1. orthorhombic Ni2GeSi (Pmc21), strained +4.5% in shear between [010] and [001]: PET-MAD-S 1.6 (machine-learned potential) strain energy Es 10.06 meV per atom, shear stress component 5.638 GPa
2. rhombohedral Al2GaInP4 (R3m), under uniaxial strain of +1.5% in the [0001] direction, other dimensions fixed: GGA-PBEsol nearest-neighbor distance averaged over all atoms 2.397 Å, minimum first-shell coordination distance d_min of Al 2.374 Å, maximum distance from Al to its first-shell neighbors 2.399 Å
3. Hg2OI (C2/c): optB88-vdW computed energy band gap 0.83 eV
4. tetragonal AuCu3Br4 (I4/mmm): PET-OMAD-S (machine-learned potential) volume 19.6 Å³ per atom
5. monoclinic Si2GeN4 (P21/m), under biaxial strain of -2.4% in the (100) plane: GGA-PBEsol strain energy Es 18.28 meV per atom, mean biaxial stress (tension positive) -11.14 GPa
6. trigonal lithium thioindate (P3m1): PET-MAD-S 1.6 (machine-learned potential) arithmetic mean of the Voigt and Reuss shear moduli 15.55 GPa, isotropic Young's modulus in the Voigt–Reuss–Hill (VRH) scheme 40.94 GPa, stiffness matrix element C11 70.93 GPa, stiffness matrix element C12 35.35 GPa, stiffness matrix element C13 19.49 GPa, stiffness matrix element C33 53.12 GPa
7. hexagonal GaInSSe (P-6m2), under 6 GPa pressure: PBE+D3(BJ) (remark: without LO-TO splitting) top zone-centre optical mode 360 cm^-1
8. monoclinic SnSiO4 (P2), under biaxial strain of -1% in the (001) plane: HSE06@PBE computed minimum direct band gap 4.442 eV
9. tetragonal BiLiCs2Cl6 (P4/mmm): HSE06@PBE computed energy band gap 2.36 eV
10. rhombohedral NbYC2 (R-3m): PET-MAD-S 1.6 (machine-learned potential) E_form -0.57 eV/atom
11. hexagonal Nb2SrBa3O9 (P63/mmc): WC (remark: doubtful) CBM effective mass 1.59 m0
12. monoclinic CaCdMg2Se4 (Cm), under biaxial strain of +1% in the (001) plane: r²SCAN volume 29.3 Å³ per atom
13. tetragonal La2MgO4 (I4/mmm), strained +0.75% in shear between [110] and [001]: GGA-PBEsol nearest-neighbor distance averaged over all atoms 2.118 Å, minimum first-shell coordination distance d_min of La 2.304 Å, maximum distance from La to its first-shell neighbors 2.793 Å
14. monoclinic AlGa3As4 (Cm), under biaxial strain of -3% in the (010) plane: PW91 computed energy band gap 0.56 eV [experiment: Ga0.75Al0.25As (alloy, F-43m): band gap 1.81 eV (film, 300 K, direct, reflectivity)]
15. orthorhombic PbBa (Cmcm), under biaxial strain of +1.6% in the (001) plane: GGA-PBE mean density of states in a window of roughly ±0.2 eV centred on EF 0.435 states/eV per atom
16. cubic Cd2CoTeO6 (Fm-3m), in the unit cell of CoPb2TeO6: GGA-PBE net spin moment 0.32 μB per atom